First-principles data

| Formula | Symmetry | System | Functional | Remark | Result |
|---|---|---|---|---|---|
| CaGeN₂ | I4̄2d, tetragonal | - | r²SCAN with spin-orbit coupling | - | valence-band-edge spin splitting calculated with r²SCAN 0.000 meV; linear-in-k spin-splitting parameter of the valence band edge from r²SCAN 0.01 eV Å; Rashba contribution to the spin texture at the valence band edge (r2SCAN) 0.00 %; r2SCAN spin splitting at the conduction band minimum 0.000 meV; linear-in-k spin-splitting parameter of the conduction band edge from r²SCAN 0.00 eV Å |
| Fe₂Ni₃ | C2/m, monoclinic | - | r²SCAN+rVV10 | - | bulk modulus B 207 GPa |
| AlGeO₃ | P3̄1m, trigonal | - | DFT (PBEsol) | with most of the surface rearranged | weighted surface energy of the Wulff shape 1.36 J m⁻²; fractional area of the dominant set of symmetry-equivalent faces on the Wulff polyhedron 35 %; flatness of the crystal's equilibrium form 1.09; elongation of the Wulff shape 1; sphericity of the Wulff shape 0.97; formation energy of a 5 nm nanoparticle -2.194 eV atom⁻¹ |
| Zr₅Ge₂Te₂ | Cmce, orthorhombic | (100) surface | r²SCAN+rVV10 | - | specific surface energy 0.66 J m⁻² |